According to rev-vdW-DF2, SiBr2I2 adsorbed on Si-terminated Mo5Si3(110) (remark: this method missed its lab check) has an adsorption energy (negative if bound) of -2.48 eV and a formation energy (against HBr(g), SiH4(g), HI(g) and H2(g)) of -5.30 eV.
According to rev-vdW-DF2, Br-precovered Mo(110) (5.3 Br per nm²) with adsorbed CH₃CH₂I (1.12 nm² cell) (remark: this method missed its lab check on clean surfaces) has an adsorption energy (negative if bound) of -0.89 eV and a change in adsorption energy from the clean surface (positive if weaker) of 0.51 eV.
According to ωB97M-V//r2SCAN+rVV10, HCOOH on the clean wurtzite ZnO(101̄0) surface (coverage 0.75 per nm², intact) (remark: at best metastable, as a reacted form is lower in r2SCAN+rVV10) has an adsorption energy (negative if bound) of -1.14 eV.
At the HSE06-D3//r2SCAN+rVV10 level, CoCp2 adsorbed on bare AlN(10-10) (coverage 1.08 per nm², intact) (remark: not checked against measurements; partly dissociated, with a bond stretched by over 18%; at best metastable, as a reacted form is lower in r2SCAN+rVV10) shows an adsorption energy (negative if bound) of -2.40 eV.
At the RPBE-D3//r2SCAN+rVV10 level, HBr adsorbed on GaN(10-10), with one F on each top Ga and one H on each top N (coverage 1.01 per nm², intact) (remark: not checked against measurements) shows an adsorption energy (negative if bound) of -0.44 eV.
At the vdW-DF2 level, adsorbed N atom on the bare (101̄0) surface of ruthenium (coverage 1.09 per nm²) (remark: the same calculation in r2SCAN+rVV10 missed its lab check) shows an adsorption energy (negative if bound) of -5.47 eV and an adsorption energy (against half a free N2 molecule) of -0.36 eV.
At the r2SCAN+rVV10 level, ZnEt2 adsorbed on hydroxylated tetragonal SrTiO3(001), SrO-ended, with 3.3 OH that bridge two Sr and 3.3 lattice OH per nm² (coverage 0.83 per nm², intact) (remark: not checked against measurements; the real surface's reconstruction is left out; the surface is metastable, as it has a lower form; a bond of the surface opens) shows an adsorption energy (negative if bound) of -1.82 eV.
At the vdW-DF2 level, NH₂ adsorbed on the clean TaC(100) surface (coverage 0.78 per nm², intact) (remark: the same calculation in r2SCAN+rVV10 missed its lab check) shows an adsorption energy (negative if bound) of -3.01 eV.
At the HSE06-D3//r2SCAN+rVV10 level, NH₂ on Ge(110) whose top Ge atoms each carry one H (coverage 0.74 per nm², intact) (remark: not checked against measurements; at best metastable, as a reacted form is lower in r2SCAN+rVV10; a bond of the surface opens) shows an adsorption energy (negative if bound) of -0.98 eV.
According to optB88-vdW//rev-vdW-DF2, TaI₅(ads) on Al₃Ta(110) (Al-term., 5.0 C₂H₅/nm² preadsorbed) (1.4 nm² cell) (remark: the same calculation in rev-vdW-DF2 missed its lab check on clean surfaces) has an adsorption energy (negative if bound) of -0.89 eV.
At the rev-vdW-DF2 level, an N adatom on bare W-terminated WC(0001) (coverage 1.14 per nm²) (remark: the same calculation in r2SCAN+rVV10 missed its lab check) shows an adsorption energy (negative if bound) of -7.31 eV and an adsorption energy (against half a free N2 molecule) of -2.15 eV.
At the RPBE//rev-vdW-DF2 level, NH₃ adsorbed on the NH-precovered (6.4 nm⁻²), Al/Ni-terminated NiAl(110) surface (0.94 nm² cell) (remark: the same calculation in rev-vdW-DF2 missed its lab check on clean surfaces; the surface itself rearranges) shows an adsorption energy (negative if bound) of -0.22 eV and a change in adsorption energy from the clean surface (positive if weaker) of 0.26 eV.
According to optB88-vdW//rev-vdW-DF2, (CH₃)₂NNH₂ adsorbed on the Ir(111) surface precovered with 7.8 × 10^14 CO/cm² (1.03 nm² cell) (remark: the same calculation in rev-vdW-DF2 missed its lab check on clean surfaces; the layer rearranges into a higher form than its reference, and a lower one may exist) has an adsorption energy (negative if bound) of -1.15 eV and a change in adsorption energy from the clean surface (positive if weaker) of 0.68 eV.
At the vdW-DF2 level, the NH₂ molecule adsorbed on the bare (001) facet of W₂N in the tetragonal β-Mo₂N structure (coverage 0.68 per nm², intact) (remark: the same calculation in r2SCAN+rVV10 missed its lab check; the surface is metastable, as it has a lower form) shows an adsorption energy (negative if bound) of -3.53 eV.
According to rev-vdW-DF2//r2SCAN+rVV10, Sn(NMe2)4 adsorbed on fluorinated anatase TiO2(101), with 5.2 terminal F and 5.2 bridging F per nm² (coverage 0.86 per nm², intact) (remark: not checked against measurements; the gap nearly closes, so it's sensitive to the cell and method; at best metastable, as a reacted form is lower in r2SCAN+rVV10) has an adsorption energy (negative if bound) of -1.20 eV.
According to rev-vdW-DF2//r2SCAN+rVV10, Zr(NMe2)4 adsorbed on bare bixbyite In2O3(111) (coverage 0.56 per nm², intact) (remark: not checked against measurements) has an adsorption energy (negative if bound) of -2.75 eV.
At the optB88-vdW//rev-vdW-DF2 level, CH₃ adsorbed on the PF₃-precovered (4.3 nm⁻²), Co/Si-terminated CoSi(100) surface (1.17 nm² cell) (remark: the same calculation in rev-vdW-DF2 missed its lab check on clean surfaces) shows an adsorption energy (negative if bound) of -2.33 eV and a change in adsorption energy from the clean surface (positive if weaker) of -0.09 eV.
According to rev-vdW-DF2, H₂_ad on the Si termination of tetragonal WSi₂(112) already bearing Cl adatoms at an areal density of 9.6 nm⁻² (1.24 nm² cell) (remark: this method missed its lab check on clean surfaces; a stray imaginary mode, so a lower structure may lie near; the surface itself rearranges; the layer rearranges into a lower form than its reference; the search may have missed a lower arrangement of the layer; may include a further rebuilding of the surface) has an adsorption energy (negative if bound) of -0.04 eV and a change in adsorption energy from the clean surface (positive if weaker) of 0.02 eV.
At the r2SCAN+rVV10//rev-vdW-DF2 level, SiH4 adsorbed on Si-terminated PtSi(011) (axes b < a < c) precovered with 15.8 Si per nm² (1.58 nm² cell) (remark: the same calculation in rev-vdW-DF2 missed its lab check on clean surfaces; the search may have missed a lower arrangement of the layer) shows an adsorption energy (negative if bound) of -0.26 eV and a change in adsorption energy from the clean surface (positive if weaker) of -0.02 eV.
At the rev-vdW-DF2 level, clean c-TaN(100) substrate, distorted, after SiBr₄ adsorption (coverage 0.65 per nm², intact) (remark: the same calculation in r2SCAN+rVV10 missed its lab check; partly dissociated, with a bond stretched by over 18%; the thin slab distorts; the surface is metastable, as it has a lower form; at best metastable, as a reacted form is lower in r2SCAN+rVV10) shows an adsorption energy (negative if bound) of -4.27 eV.
At the r2SCAN+rVV10 level, ZrCl₄ on β-Si₃N₄(0001) with 6.0 Si-H and 6.0 NH per nm² (coverage 0.67 per nm², intact) (remark: not checked against measurements) shows an adsorption energy (negative if bound) of -0.67 eV.
According to HSE06-D3//r2SCAN+rVV10, GaMe3 adsorbed on hydroxylated monoclinic ZrO2(001), with 7.5 bridging OH per nm² (coverage 0.93 per nm², intact) (remark: not checked against measurements) has an adsorption energy (negative if bound) of -1.21 eV.
According to optB88-vdW//rev-vdW-DF2, RhCp(CO)2 adsorbed on Rh(211) precovered with 1.7 (Cp) per nm² (1.78 nm² cell) (remark: the same calculation in rev-vdW-DF2 missed its lab check on clean surfaces; the layer rearranges into a higher form than its reference, and a lower one may exist; an adsorbate's ring lies on the surface, and has nearly left its metal; the search may have missed a lower arrangement of the layer) has an adsorption energy (negative if bound) of -4.00 eV.
According to vdW-DF2, (2,4-dimethylpentadienyl)(ethylcyclopentadienyl)ruthenium adsorbed on bare β-Mo2N(001) (coverage 0.69 per nm², intact) (remark: the same calculation in r2SCAN+rVV10 missed its lab check; partly dissociated, with a bond stretched by over 18%; the surface is metastable, as it has a lower form) has an adsorption energy (negative if bound) of -2.47 eV.
At the r2SCAN+rVV10//rev-vdW-DF2 level, Al(CH3)2Cl adsorbed on Al/Ir-terminated IrAl(110) precovered with 7.8 CH3 per nm² (1.02 nm² cell) (remark: the same calculation in rev-vdW-DF2 missed its lab check on clean surfaces) shows an adsorption energy (negative if bound) of -0.76 eV.
At the r2SCAN+rVV10//rev-vdW-DF2 level, Al(CH₃CH(CH₂)CH₃)3 adsorbed on Al/Ru-terminated RuAl(110) (remark: the same calculation in rev-vdW-DF2 missed its lab check; the slab's lower magnetic state isn't used) shows an adsorption energy (negative if bound) of -3.06 eV and a formation energy (against Al(s), CH4(g) and H2(g)) of 5.71 eV.
At the r2SCAN+rVV10//rev-vdW-DF2 level, MoH2Cp2 adsorbed on Si-terminated tetragonal MoSi2(112) precovered with 19.4 Mo per nm² (1.65 nm² cell) (remark: the same calculation in rev-vdW-DF2 missed its lab check on clean surfaces; an adsorbate's ring lies on the surface, and has nearly left its metal; an adsorbed state may be short-lived) shows an adsorption energy (negative if bound) of -4.92 eV.
At the rev-vdW-DF2 level, cod adsorbed on Al/Cu-terminated θ-CuAl2(101) (cod: 1,5-cyclooctadiene) (remark: this method missed its lab check) shows an adsorption energy (negative if bound) of -0.66 eV and a formation energy (against CH4(g) and H2(g)) of 7.52 eV.
According to optB88-vdW//rev-vdW-DF2, Ti(CH3CH(CH3)O)4 adsorbed on Si/Ti-terminated C54-TiSi2(131) (axes a < b < c) (remark: the same calculation in rev-vdW-DF2 missed its lab check) has an adsorption energy (negative if bound) of -4.01 eV and a formation energy (against Ti(s), CH4(g), H2O(g) and H2(g)) of -0.21 eV.
At the RPBE//rev-vdW-DF2 level, AlH₂(CH₃) adsorbate on Ni₂Al₃(101̄1), Al-terminated (remark: the same calculation in rev-vdW-DF2 missed its lab check) shows an adsorption energy (negative if bound) of -1.92 eV and a formation energy (against Al(s), CH4(g) and H2(g)) of -0.37 eV.
At the rev-vdW-DF2//r2SCAN+rVV10 level, hexafluoroacetylacetone (enol) adsorbed on amorphous Al2O3 with 7.2 F per nm² (coverage 0.90 per nm², intact) (remark: not checked against measurements; one small patch, and a learned potential made the glass; the surface is metastable, as it has a lower form) shows an adsorption energy (negative if bound) of -1.22 eV.
According to r2SCAN+rVV10, trisilylamine adsorbed on α-cristobalite SiO2(101) with 4.9 F per nm² (coverage 0.61 per nm², intact) (remark: not checked against measurements) has an adsorption energy (negative if bound) of -0.41 eV.